Calculated properties

PBEsol run on ordered PbS0.375Se0.125Te0.5 [R-3m, rhombohedral], Se_Pb⁰ center (next to 3 S and 3 Te), pure-element reservoirs, 32-atom supercell finished: formation energy = 1.92 eV
PET-OMat-S (machine-learned potential) run on Ag2S6SbV3 [P-62m, hexagonal], Vac_V⁰ center, pure-element reservoirs, 36-atom supercell finished: formation energy = 4.64 eV
PBEsol run on Cu4La3P4 [Immm, orthorhombic], O_i⁰ center, pure-element reservoirs, 33-atom supercell finished: formation energy = -3.75 eV
HSE06 run on NiPt7 [Fm-3m, cubic], O_i⁰ center, pure-element reservoirs, 32-atom supercell (remark: doubtful: it includes the strain energy of another functional's geometry) finished: formation energy = -0.39 eV
PET-OMat-S (machine-learned potential) run on In5Al3P7Sb [Pm], neutral In-on-P antisite (site 7 of 7), 32-atom cell, from the pure elements finished: formation energy = 2.36 eV
SCAN+rVV10 run on Ca2Pd3PtSi4 [P-4m2, tetragonal], Pt_Si⁰ center (site 1 of 3), pure-element reservoirs, 40-atom supercell (remark: doubtful: it includes the strain energy of another functional's geometry) finished: formation energy = 0.24 eV
r2SCAN+SOC run on CdPb2Se4Sn [R-3m, rhombohedral], V_Se⁰ center (next to 3 Cd and 3 Pb), pure-element reservoirs, 32-atom supercell (remark: doubtful: it includes the strain energy of another functional's geometry) finished: formation energy = 2.32 eV
LDA run on Mg2Zr3Pd3 [P63/mcm], neutral Pd vacancy, 32-atom cell, from the pure elements (remark: doubtful: it includes the strain energy of another functional's geometry) finished: formation energy = 2.84 eV